Calculated properties

According to r2SCAN on HSE06 geometries, a Mg–vacancy defect pair (Mg_Ga–V_P) in zinc-blende GaP [F-43m, cubic] (charge +1, spin 1/2, about C3v symmetry, nucleus: P with 4 Ga at 2.36 to 2.37 Å, 5.78 Å from the atom with the most spin, mean of 3 alike) (remark: this charge is never the stable one) has a N↑ − N↓ in the atom's Voronoi cell of 0.008 electrons.

According to HSE06 on r2SCAN geometries, an O atom (neighbours Ga at 1.89 Å (which has 4 O), Zn at 1.93 Å (3 O), Zn at 2.02 Å (4 O), In at 2.59 Å (6 O); 3.14 Å from the defect) at an O vacancy holding one H (charge 0; as H on metal; the missing O was bonded to 3 In and 1 Zn; nearest metals Zn at 1.9 Å, In at 2.0 Å, In at 2.3 Å, In at 2.6 Å and Zn at 3.7 Å) in amorphous In-Ga-Zn oxide (In:Ga:Zn = 1:1:2) (remark: a learned potential made the glass; it may ionize in a larger cell; this form is never the stable one in HSE06) has a local s spin magnetization inside the PAW sphere of 0.012 electrons and an atomic p spin population (PAW sphere) of 0.042 electrons.

According to r2SCAN on r2SCAN+rVV10 geometries, a surface Pt atom (bonded to 2 H and 9 Pt; 0.1 Å above the adsorbate-free surface's top heavy atom; one of 2 alike) beside reacted SiH3(NiPr2) (split into C6H14NSi (on Pt) and 3 × H (on Pt)) on adsorbate-free Pt (111) facet (adsorbed at a surface density of 0.94 × 10¹⁴ per cm²) (remark: other products may be lower) has a Pt Bader charge (ground state) of -0.02 e and a QTAIM charge of Pt in the presence of the core hole, including the hole's charge of 0.06 e.

According to RPBE, HfOsGe [P-62m] (remark: not checked against measurements; the lattice has imaginary phonons at 295 K in one or more functionals) has an areal ballistic conductance for transport normal to the (0001) plane of 0.735 ×10¹⁵ S/m², an areal ballistic conductance for transport normal to the (10-10) plane of 0.226 ×10¹⁵ S/m², an areal ballistic conductance for transport normal to the (11-20) plane of 0.225 ×10¹⁵ S/m², an areal ballistic conductance for transport normal to the (10-11) plane of 0.640 ×10¹⁵ S/m² and a ballistic conductance per area, mean over all planes of 0.456 ×10¹⁵ S/m².

At the r2SCAN on HSE06 geometries level, a Mg-for-Ge substitution (Mg_Ge) in alpha-quartz GeO2 (spin-2 center in the +2 charge state, symmetry close to C1) (remark: a lower, rearranged state exists; the ground state is unsure) shows a total net spin on germanium atoms of -0.05 electrons, a total net spin on magnesium atoms of -0.01 electrons and a total net spin on oxygen atoms of 4.06 electrons.

According to r2SCAN+rVV10, SiMe3Cl adsorbed on graphite(0001) (coverage 0.77 × 10¹⁴ cm⁻², molecular state) has a smallest interatomic distance between non-bonded adsorbate H and surface C atoms of 2.74 angstrom.

According to PBE0-D3(BJ)//ωB97X-D3(BJ), the bimolecular gas-phase abstraction step CH3 + RuCl2(CO)3 → CH3Cl + RuCl(CO)3 (remark: the same calculation in ωB97M-V missed its lab check on transition metals' reaction enthalpies) has an enthalpy of reaction at 298 K of -56.8 kJ/mol.

According to DD-RSH-CAM, Rh on Ga's site in α-Ga2O3 [R-3c] has a minimum Rh–O interatomic distance in charge state +1 of 1.95 angstrom, an off-center displacement of Rh (charge state +1) of 0.13 angstrom, a minimum Rh–O interatomic distance in charge state 0 of 2.01 angstrom, an off-center displacement of Rh (charge state 0) of 0.14 angstrom, a minimum Rh–O interatomic distance in charge state -1 of 2.06 angstrom and an off-center displacement of Rh (charge state -1) of 0.07 angstrom.

At the level of a mean-field microkinetic model on rev-vdW-DF2 (worse than guessing on published processes), thermal ALD of CoSi2 on Co/Si-terminated CoSi2(110) from Co(EtCp)2, then SiH4, then H2 (doses: 10 Pa for 2 s then 100 Pa for 10 s then 100 Pa for 10 s, with 5 s purges) (remark: this model missed its lab check; growth from the precursor alone may be false; the model has no sink for the precursor's carbon, so any that stays limits growth; no growth of CoSi2, with solid SiC favoured; that may be false, as this functional puts deposition too far uphill) shows a net GPC (Co, 200 °C) of 0.0074 atoms/nm², a net GPC (Si, 200 °C) of 0.015 atoms/nm², a net GPC (Co, 300 °C) of 0.00 atoms/nm², a net GPC (Si, 300 °C) of 0.0095 atoms/nm², a net GPC (Co, 400 °C) of 0.081 atoms/nm² and a net GPC (Si, 400 °C) of 0.16 atoms/nm².

At the G0W0@ωB97X-D3(BJ)//ωB97X-D3(BJ) level, gaseous Co(OH)2 (name: dihydroxocobalt) (remark: not checked against measurements) shows a BE of occupied level 1 (levels counted from the highest, degeneracies grouped) of 9.8 eV, a BE of occupied level 2 (levels counted from the highest, degeneracies grouped) of 10.7 eV, a BE of occupied level 3 (levels counted from the highest, degeneracies grouped) of 11.0 eV, a BE of occupied level 4 (levels counted from the highest, degeneracies grouped) of 11.2 eV, a BE of occupied level 5 (levels counted from the highest, degeneracies grouped) of 11.5 eV and a BE of occupied level 6 (levels counted from the highest, degeneracies grouped) of 11.6 eV.

At the rev-vdW-DF2 level, the reaction cyclo[CCH(O)CH2CH2CCHCH2CH2]* → cyclo[CCH(O)CH2CH2CCHCHCH2]* + H* on Rh(100) (remark: this method missed its lab check; the path may rise further; only an estimate, as no saddle converged) shows an activation energy from the adsorbed reactant of 0.28 eV.

According to TASK on r2SCAN geometries, I-doped In2O3 (Ia-3, 9.5×10²⁰ cm⁻³, 2.08% of O sites substituted) (neutral dopants in a periodic supercell, undoped r2SCAN lattice parameters, without SOC) (remark: not checked against measurements) has a Fermi energy measured from the bottom of the conduction band in the dopant-free host with as many added electrons and a uniform neutralizing background of 1.119 eV.

According to DFT-HSE06, O-site N with added H close to the a-Al2O3/a-InGaZn4O7 interface (within non-crystalline InGaZn4O7, 2.2 Å from interface no. 1) (remark: one site in one model; the passivant doesn't stay bonded at the defect; its depth differs with its charge) has a M_tot (spin) for charge state +2 of 2 μ_B and a Hirshfeld spin population of the most spin-polarized atom, N, charge state +2 of 1.42 μ_B.

At the r2SCAN on r2SCAN+rVV10 geometries level, the reaction Si-N + HBr → Si-Br + H-N of one molecule with one Si-N bond in amorphous SiOCN with 11% H (modelled as Si40O40N18C10H14) (mean over 3 typical bonds) (remark: barely checked against measurements; the glass is a bond-switching model; probably about 0.2 eV too low, to judge by coupled cluster on molecules; many such bonds gave no path; at some sites the attacked bond doesn't fully break) shows an energy of the transition state with respect to the separated reactants (free molecule and glass) of 2.03 eV and a barrier to reaction from the molecule's energetically most favourable state beside the bond of 2.22 eV.

According to PW6B95-D3(BJ)//ωB97X-D3(BJ), the gas-phase reaction Pt(CH3O)F5 + CH3OH → Pt(CH3O)2F4 + HF (remark: the same calculation in ωB97M-V missed its lab check on activation energies; a species has a lower, rearranged form; one step's saddle wasn't found in DFT; strong spin-orbit coupling is left out) has a TS enthalpy at 298 K vs. separated reactants (triplet path, step 2 of 2) of -1.1 kJ/mol.

According to rev-vdW-DF2//r2SCAN+rVV10, the reaction HI(g) → I(surface) + 1/2 H2(g) on reconstructed clean C54-TiSi2(001) after adsorption of 7.7 I per nm² (in-plane supercell area: 1.57 nm2) (remark: not checked against measurements; a rebuilt layer, which a real surface needn't reach) has a coverage-averaged reaction energy, 0 → this coverage of -1.54 eV.

At the optB88-vdW//rev-vdW-DF2 level, the reaction IrCl(CO)3* → IrCl(CO)2* + CO* on Al/Ir-terminated IrAl(110) precovered with 15.6 Ir per nm² (1.02 nm² cell) (remark: the same calculation in rev-vdW-DF2 missed its lab check on clean surfaces' barriers; the barrier may be far too high, as the path may not begin at the reactant's lowest pose; the clean surface's value is doubtful) shows a difference in gas-referenced transition-state energy between the covered and clean surfaces (covered − clean) of -0.62 eV.

According to r2SCAN+rVV10, the reaction Si-C + HBr → Si-Br + H-C of one molecule with one Si-C bond in amorphous silicon oxycarbide with 9% C and no H (modelled as Si42C10O64) (lowest found in a search over such bonds) (remark: this method missed its lab check on reaction energies; the glass is a bond-switching model) has an energy of reaction from the separated gas molecule and glass, negative when energetically favored of -2.32 eV.

At the r2SCAN molecular dynamics level, the recoil ejection of Ta from the surface of clean (100) surface of TaC (Ta atom 0.18 Å below the topmost atom, with 5 Ta-C bonds to the surface, recoil along the outward surface normal, 0.79 nm² cell, 0 K) (remark: not checked against measurements) shows an estimated outward kinetic energy of the ejected Ta atom after a recoil of 14.68 eV of 0.40 eV, an estimated outward kinetic energy of the ejected Ta atom after a recoil of 15.69 eV of 1.25 eV and an estimated outward kinetic energy of the ejected Ta atom after a recoil of 18.32 eV of 3.66 eV.

According to r2SCAN-D4/SMD//B3LYP-D4 with no outer waters, the binding of C3H2O4²⁻ to [Ga(C3H2O4)2(H2O)2]⁻ in water to give [Ga(C3H2O4)3]³⁻ and 2 H2O (ligand, in any protonation state: malonate) (remark: the same calculation in ωB97M-V/SMD missed its lab check; the method's mean absolute error on like measurements is 10.1 log units) has a log10 of the stability constant at 25 °C of 12.4.

According to DD-PBE0, an interstitial N2 molecule in amorphous In-Ga-Zn oxide (In:Ga:Zn = 1:4:1) (remark: a learned potential made the glass; not checked against measurements; a lower hop is often missed; one hop doesn't show how mobile it is; the sites that gave a value needn't be typical) has a SD of the minimum one-step N2 hopping barrier across sites bordering voids (charge state 0) of 0.80 eV.

According to PBEsol on HSE06 geometries, a Mg–Zr defect pair (Mg_In–Zr_In) in bixbyite In2O3 (charge +1, spin 1/2, on the In site with 6 O at a mean 2.18 Å and the In site with 6 O at a mean 2.19 Å, about C1 symmetry, nucleus: In with 5 O at 2.09 to 2.19 Å, 2.58 Å from the atom with the most spin) (remark: the isotropic part lacks core polarization) has an indium-115 isotropic HFC constant of -124 MHz and an anisotropic ¹¹⁵In hyperfine interaction constant b (A∥ = a + 2b) of 1.28 MHz.

According to DFT-HSE06, a Li–S defect pair (Li_Al–S_N) in 2H-AlN (charge +1, spin 1, about Cs symmetry, nucleus: S with 3 Al at 2.22 to 2.25 Å and 1 Li at 2.27 Å, part of the defect, 3.03 Å from the atom with the most spin) (remark: the isotropic part lacks core polarization) has an isotropic ³³S hyperfine constant of 26.2 MHz and a ³³S axial hyperfine coupling constant b (where A∥ = a + 2b) of 4.60 MHz.

According to PBEsol + non-self-consistent spin-orbit coupling on rescaled r2SCAN geometries, a free-standing 1.1 nm thick (111) film of OsSi [Pm-3m] (13 atomic layers, both faces Si-terminated, 300 K, current along [1-21]) (remark: not checked against measurements) has a conductance per unit width in the ballistic limit of 7.68 G₀/nm, a ballistic conductance per unit area of 0.540 ×10¹⁵ S/m², an area-normalized ballistic conductance relative to bulk of 1.57 and a relative conductivity σ/σ_bulk (constant-τ approximation, same τ for both) of 1.07.